Simulation summary

## oxygen vacancy in amorphous InGaZnO4 (cooling rate 270 K/ps), N = 168 atoms, sample 8
HSE06 (relaxed in HSE06) + transition-state theory with r²SCAN prefactors results
remark: a learned potential made the glass; not checked against measurements; corrected for the glass's own relaxation
Ea(D) of the defect (q = +2, 100–400 °C): 1.29 eV
Arrhenius pre-exponential of the diffusivity as log10(D0 in cm²/s), q = +2, T = 100–400 °C: -1.8